Computed values

| Compound | Space group | Theory | Result |
|---|---|---|---|
| rhombohedral As1 Na1 Te2 Zr2 | R-3m, no. 166 | PBEsol with spin–orbit coupling | resistivity rise at 300 K 0.35 % per K; resistivity at 77 K 16 μΩ cm; resistivity of 8nm wire along best of three axes at 300 K 79 μΩ cm; current weighted mean free path at 300 K 4.3 nm; Drude lifetime at 300 K 7.3 fs; electronic thermal conductivity by Wiedemann Franz at 300 K 8.9 W/(m K) |
| Ir5Sn7 | I4mm | r²SCAN | resistivity rise at 300 K 0.35 % per K; resistivity at 77 K 13 μΩ cm; resistivity of 8nm wire along best of three axes at 300 K 82 μΩ cm; current weighted mean free path at 300 K 5.1 nm; Drude lifetime at 300 K 11 fs; electronic thermal conductivity by Wiedemann Franz at 300 K 12 W/(m K) |
| Cu3Au-type VIr<sub>3</sub> | - | r²SCAN | resistivity rise at 300 K 0.37 % per K; resistivity at 77 K 1.6 μΩ cm; resistivity of 8nm wire along best of three axes at 300 K 25 μΩ cm; current weighted mean free path at 300 K 11 nm; Drude lifetime at 300 K 14 fs; electronic thermal conductivity by Wiedemann Franz at 300 K 67 W/(m K) |
| tetragonal Ge2 In1 La2 | P4/mbm, no. 127 | r²SCAN | resistivity rise at 300 K 0.35 % per K; resistivity at 77 K 13 μΩ cm; resistivity of 8nm wire along best of three axes at 300 K 49 μΩ cm; current weighted mean free path at 300 K 4.1 nm; Drude lifetime at 300 K 7.7 fs; electronic thermal conductivity by Wiedemann Franz at 300 K 12 W/(m K) |
| Sc5GeS5 | C2/m | r²SCAN | resistivity rise at 300 K 0.40 % per K; resistivity at 77 K 2.3 μΩ cm; resistivity of 8nm wire along best of three axes at 300 K 44 μΩ cm; current weighted mean free path at 300 K 12 nm; Drude lifetime at 300 K 21 fs; electronic thermal conductivity by Wiedemann Franz at 300 K 28 W/(m K) |
| bcc W | - | PBEsol with spin–orbit coupling | resistivity rise at 300 K 0.37 % per K; resistivity at 77 K 0.72 μΩ cm; resistivity of 8nm wire along best of three axes at 300 K 18 μΩ cm; current weighted mean free path at 300 K 19 nm; Drude lifetime at 300 K 18 fs; electronic thermal conductivity by Wiedemann Franz at 300 K 140 W/(m K) |
| rhombohedral Ca2 Ir1 Si1 | R3m, no. 160 | PBEsol with spin–orbit coupling | resistivity rise at 300 K 0.35 % per K; resistivity at 77 K 8.3 μΩ cm; resistivity of 8nm wire along best of three axes at 300 K 47 μΩ cm; current weighted mean free path at 300 K 4.3 nm; Drude lifetime at 300 K 7.7 fs; electronic thermal conductivity by Wiedemann Franz at 300 K 17 W/(m K) |
| cubic Ge1 Pt1 Sr1 | P2<sub>1</sub>3, no. 198 | PBEsol with spin–orbit coupling | resistivity rise at 300 K 0.35 % per K; resistivity at 77 K 6.8 μΩ cm; resistivity of 8nm wire along best of three axes at 300 K 70 μΩ cm; current weighted mean free path at 300 K 12 nm; Drude lifetime at 300 K 22 fs; electronic thermal conductivity by Wiedemann Franz at 300 K 21 W/(m K) |
| orthorhombic C1 Ge1 V3 | Cmcm, no. 63 | r²SCAN | resistivity rise at 300 K 0.41 % per K; resistivity at 77 K 5.2 μΩ cm; resistivity of 8nm wire along best of three axes at 300 K 37 μΩ cm; current weighted mean free path at 300 K 3.1 nm; Drude lifetime at 300 K 9.9 fs; electronic thermal conductivity by Wiedemann Franz at 300 K 14 W/(m K) |
| hexagonal Au2 In3 Rh1 Y3 | P-62m, no. 189 | PBEsol with spin–orbit coupling | resistivity rise at 300 K 0.34 % per K; resistivity at 77 K 12 μΩ cm; resistivity of 8nm wire along best of three axes at 300 K 38 μΩ cm; current weighted mean free path at 300 K 4.4 nm; Drude lifetime at 300 K 7.5 fs; electronic thermal conductivity by Wiedemann Franz at 300 K 13 W/(m K) |
| Ca3Ni4Ga4 | I-43m | r²SCAN | resistivity rise at 300 K 0.36 % per K; resistivity at 77 K 5.4 μΩ cm; current weighted mean free path at 300 K 6.9 nm; Drude lifetime at 300 K 16 fs; electronic thermal conductivity by Wiedemann Franz at 300 K 21 W/(m K); plasma energy 2.9 eV |
| orthorhombic Ba1 Ge1 Ni2 | Pmmn, no. 59 | r²SCAN | resistivity rise at 300 K 0.35 % per K; resistivity at 77 K 3.6 μΩ cm; resistivity of 8nm wire along best of three axes at 300 K 19 μΩ cm; current weighted mean free path at 300 K 11 nm; Drude lifetime at 300 K 20 fs; electronic thermal conductivity by Wiedemann Franz at 300 K 37 W/(m K) |
| δ-NbNi<sub>3</sub> | - | r²SCAN | resistivity rise at 300 K 0.38 % per K; resistivity at 77 K 3.0 μΩ cm; resistivity of 8nm wire along best of three axes at 300 K 33 μΩ cm; current weighted mean free path at 300 K 7.0 nm; Drude lifetime at 300 K 16 fs; electronic thermal conductivity by Wiedemann Franz at 300 K 30 W/(m K) |
| tetragonal Al4 Ca1 | I4/mmm, no. 139 | r²SCAN | resistivity rise at 300 K 0.37 % per K; resistivity at 77 K 3.9 μΩ cm; resistivity of 8nm wire along best of three axes at 300 K 34 μΩ cm; current weighted mean free path at 300 K 8.9 nm; Drude lifetime at 300 K 9.7 fs; electronic thermal conductivity by Wiedemann Franz at 300 K 32 W/(m K) |
| MgPd5P | P4/mmm | r²SCAN | resistivity rise at 300 K 0.37 % per K; resistivity at 77 K 1.7 μΩ cm; resistivity of 8nm wire along best of three axes at 300 K 18 μΩ cm; current weighted mean free path at 300 K 18 nm; Drude lifetime at 300 K 25 fs; electronic thermal conductivity by Wiedemann Franz at 300 K 66 W/(m K) |
| orthorhombic Cu1 Pd1 Rh1 Ti1 | Pmmm, no. 47 | r²SCAN | resistivity rise at 300 K 0.37 % per K; resistivity at 77 K 1.8 μΩ cm; resistivity of 8nm wire along best of three axes at 300 K 36 μΩ cm; current weighted mean free path at 300 K 27 nm; Drude lifetime at 300 K 45 fs; electronic thermal conductivity by Wiedemann Franz at 300 K 51 W/(m K) |
| trigonal C2 Sc1 Sn2 Zr3 | P3m1, no. 156 | r²SCAN | resistivity rise at 300 K 0.39 % per K; resistivity at 77 K 3.3 μΩ cm; resistivity of 8nm wire along best of three axes at 300 K 27 μΩ cm; current weighted mean free path at 300 K 7.8 nm; Drude lifetime at 300 K 12 fs; electronic thermal conductivity by Wiedemann Franz at 300 K 32 W/(m K) |
| orthorhombic Hf2 N1 Ti1 | Immm, no. 71 | r²SCAN | resistivity rise at 300 K 0.39 % per K; resistivity at 77 K 4.0 μΩ cm; resistivity of 8nm wire along best of three axes at 300 K 25 μΩ cm; current weighted mean free path at 300 K 6.2 nm; Drude lifetime at 300 K 13 fs; electronic thermal conductivity by Wiedemann Franz at 300 K 26 W/(m K) |
| Ti<sub>2</sub>GaC MAX phase | - | r²SCAN | resistivity rise at 300 K 0.42 % per K; resistivity at 77 K 1.6 μΩ cm; resistivity of 8nm wire along best of three axes at 300 K 19 μΩ cm; current weighted mean free path at 300 K 12 nm; Drude lifetime at 300 K 22 fs; electronic thermal conductivity by Wiedemann Franz at 300 K 50 W/(m K) |
| HfTi2N3 | Immm | r²SCAN | resistivity rise at 300 K 0.41 % per K; resistivity at 77 K 2.5 μΩ cm; resistivity of 8nm wire along best of three axes at 300 K 28 μΩ cm; current weighted mean free path at 300 K 3.3 nm; Drude lifetime at 300 K 4.3 fs; electronic thermal conductivity by Wiedemann Franz at 300 K 32 W/(m K) |
| orthorhombic C2 N1 Ti3 | Immm, no. 71 | r²SCAN | resistivity rise at 300 K 0.52 % per K; resistivity at 77 K 0.57 μΩ cm; resistivity of 8nm wire along best of three axes at 300 K 19 μΩ cm; current weighted mean free path at 300 K 9.1 nm; Drude lifetime at 300 K 13 fs; electronic thermal conductivity by Wiedemann Franz at 300 K 55 W/(m K) |
| TiP-type HfAs | P6<sub>3</sub>/mmc, no. 194 | r²SCAN | resistivity rise at 300 K 0.35 % per K; resistivity at 77 K 6.6 μΩ cm; resistivity of 8nm wire along best of three axes at 300 K 55 μΩ cm; current weighted mean free path at 300 K 7.8 nm; Drude lifetime at 300 K 14 fs; electronic thermal conductivity by Wiedemann Franz at 300 K 20 W/(m K) |
| ζ′-Au<sub>5</sub>Sn | - | r²SCAN | resistivity rise at 300 K 0.34 % per K; resistivity at 77 K 3.8 μΩ cm; resistivity of 8nm wire along best of three axes at 300 K 26 μΩ cm; current weighted mean free path at 300 K 8.0 nm; Drude lifetime at 300 K 6.8 fs; electronic thermal conductivity by Wiedemann Franz at 300 K 45 W/(m K) |
| hexagonal Hg3 Y1 | P6<sub>3</sub>/mmc, no. 194 | r²SCAN | resistivity rise at 300 K 0.34 % per K; resistivity at 77 K 6.2 μΩ cm; resistivity of 8nm wire along best of three axes at 300 K 42 μΩ cm; current weighted mean free path at 300 K 5.3 nm; Drude lifetime at 300 K 6.7 fs; electronic thermal conductivity by Wiedemann Franz at 300 K 27 W/(m K) |